r2SCAN meta-GGA predicts that BaMoS3 (space group C2/m) has a calculated density of 4.30 g/cm^3, a signed distance to the hull of all other phases (positive above) of 69 meV per atom and a cohesion energy of 4.80 eV/atom.
r²SCAN+rVV10 predicts that Mg2Cr2S5 (space group Pmc21) has a calculated bandgap of 1.07 eV.
r2SCAN meta-GGA predicts that cubic BaMoO3 has a maximum atomic magnetic moment μ_max of 0.82 Bohr magnetons, a saturation magnetization of 0.00 T, an unsigned degree of spin polarisation at EF of 0.00 % and a min(E_non-FM) − EFM of -112 meV per magnetic atom.
r2SCAN meta-GGA predicts that MgNaO6ScW (space group P2_1) has a bulk modulus K of 147 GPa.
r²SCAN+rVV10 gives BiGaZrO5 (space group Cc) an atomic volume of 12.7 Å^3/atom.
r2SCAN meta-GGA predicts that Cr2Ga4Lu (space group I4/mmm) has a G of 56 GPa and a modulus of elasticity of 139 GPa.
r2SCAN meta-GGA predicts that the P2Se6Ti(011) surface (space group Fdd2) (remark: may be polar) has a specific surface energy of 0.20 J/m2.
r2SCAN meta-GGA gives CoN4VW (space group P-4m2) a calculated density of 7.83 g/cm^3, a signed distance to the hull of all other phases (positive above) of 142 meV per atom, a cohesion energy of 5.67 eV/atom and a total density of states (TDOS) at EF of 0.21 per eV per atom.
r²SCAN+U predicts that FeNi2O6Sb (space group R3) has a calculated density of 6.16 g/cm^3 and a signed distance to the hull of all other phases (positive above) of 23 meV per atom.
As measured, O2Ti (rutile, P42/mnm) has an electronic permittivity of 7.3 (square of refractive index). r2SCAN meta-GGA gives O2Ti (space group Pnma) an electronic contribution to the dielectric constant from r2SCAN of 4.02.
r2SCAN meta-GGA gives La2NV3 (space group P4/nmm) (nonmagnetic calculation) a formation energy from the elements of -0.34 eV/atom.
PET-MAD, harmonic, on a structure that the potential relaxed and DFT didn't predicts that Ta2VN5 (space group C2/m) has a frequency of the softest zone-centre optic mode with a machine-learning interatomic potential (negative when imaginary) of -116 1/cm, a highest Γ-point phonon frequency without LO-TO splitting (machine-learning potential) of 941 1/cm, a lowest phonon frequency at cell-doubling wavevectors from a machine-learning potential (negative if imaginary) of -116 1/cm, an imaginary soft-mode frequency from an ML potential (most negative value, 0 if none) of -116 1/cm and a maximum phonon frequency (machine-learning potential) of 996 1/cm.
r²SCAN+rVV10 predicts that BrSV (space group P2_1/m) has a G of 25 GPa and a modulus of elasticity of 59 GPa.
DFT (PBEsol) predicts that Bi9Co2La9 (space group I4/mmm) has a calculated density of 8.38 g/cm^3, a signed distance to the hull of all other phases (positive above) of 108 meV per atom and a total density of states (TDOS) at EF of 0.42 per eV per atom.
r2SCAN meta-GGA predicts that CoFe3Ge4 (space group R3) has a G of 77 GPa and a modulus of elasticity of 193 GPa.
r2SCAN meta-GGA gives CTi3 (space group P3m1) a magnetization M of 0.00 μB/atom.
r2SCAN meta-GGA predicts that NiSi9 (space group R-3m) has a formation energy from the elements of -0.08 eV/atom.
PBEsol+DMFT at 600 K with a fixed double counting gives CoFe6Pt (space group P4/mmm) (double counting: fixed, bands: pbesol, kelvin: 600) a magnetic-ion contribution to the states at the poorer edge of the DMFT gap (0 if there is no gap or a wide band sets it) of 0.00 % and a site-averaged persistent magnetic moment μ_Fe in DMFT of 2.21 Bohr magnetons.
HSE06 hybrid DFT gives Cs2NiF6 (space group Fm-3m) a magnetization M of 0.00 μB/atom.
r2SCAN meta-GGA predicts that H4MgNi (space group I4/mcm) has a theoretical gravimetric H2 release capacity of 4.63 %.
HSE06 hybrid DFT gives CF4 (space group I-43m) a calculated min. direct gap of 12.00 eV.
r²SCAN+rVV10 predicts that Sb2SnTe (space group R-3m) has a formation energy from the elements of -0.13 eV/atom.
r2SCAN meta-GGA gives Cr2MnTe6V (space group I4_1/amd) a calculated density of 5.83 g/cm^3, a signed distance to the hull of all other phases (positive above) of 50 meV per atom, a cohesion energy of 3.32 eV/atom and a total density of states (TDOS) at EF of 0.34 per eV per atom.
r²SCAN+rVV10 gives As24In27S4 (space group R3) a bulk modulus K of 52 GPa.
r²SCAN+rVV10 gives Nb6NiS8 (space group P-3) a G of 52 GPa and a modulus of elasticity of 133 GPa.
r2SCAN meta-GGA gives LaRu2 (space group P6_3/mmc) a calculated density of 10.03 g/cm^3, a cohesion energy of 5.63 eV/atom and a total density of states (TDOS) at EF of 0.899 per eV per atom.
r2SCAN meta-GGA gives TaZn (space group R-3m) an atomic volume of 15.5 Å^3/atom.
r²SCAN+rVV10 gives Cu2Se5Ta2 (space group P2_1) an atomic volume of 21.8 Å^3/atom.
r2SCAN meta-GGA gives Ga2O2Zn (space group P2_1/c) an atomic volume of 14.4 Å^3/atom.
r2SCAN meta-GGA gives MnN4VZn3 (space group P31m) an atomic volume of 12.0 Å^3/atom.
r2SCAN meta-GGA gives the (110) surface of Mn3Al (space group Pm-3m) a WF of 4.07 eV.
r²SCAN+rVV10 gives HfSbSe6Ti (space group C2/m) an atomic volume of 25.1 Å^3/atom.